First-principles data

At the r2SCAN+rVV10 level, Cs3Ag2CaBr9 [P-3m1] shows a calculated band gap of 0.00 eV.
At the r²SCAN level, Tm₃Cu₄Ge₄ (thulium copper germanide) [No. 71] (remark: 4f levels left out) shows a calculated band gap of 0.00 eV.